When the (10-10) surface of CuTaO3 (space group R-3c) is calculated with r2SCAN+U+rVV10, the E_surf is 1.09 J m⁻².
We ran DFT-r2SCAN on a Lu2RuAl(015) slab (space group Amm2) and found that its E_surf is 1.33 J m⁻².